Computed values

Task: estimate the r2SCAN+rVV10 result for Pd1 Sn1 Y2 (P2₁/m, monoclinic).
Answer: magnetic moment 0.00 μB per atom

Task: estimate the r2SCAN+rVV10 result for Cu1 In1 Mg2 S4 (Pmn2₁, orthorhombic).
Answer: magnetic moment 0.00 μB per atom

Q: What does r2SCAN give for LaNb4O6 (P4/mmm)?
A: The magnetic moment is 0.00 μB per atom.

Q: What does vdW-DF-cx give for InGeSe (R-3m)?
A: The magnetic moment is 0.00 μB per atom.